Calculated properties

Within DFT (PBEsol), Lu2CoIn3 [P63/mmc] (spins ferromagnetic) is found to have a magnetic moment of 0.02 μB/atom.
Mn3S2Te [P3m1] was studied in DFT (PBE) (remark: not the ground state), where its magnetic moment equals 2.43 μB/atom.
Within PBE+D3(BJ), ZrVS2Se2 [Pm] ([001] axis strained uniaxially by +1%) is found to have a magnetic moment of 0.18 μB/atom.
NbNi9Zn2 [P4/mmm] was studied in rSCAN, where its magnetic moment equals 0.18 μB/atom.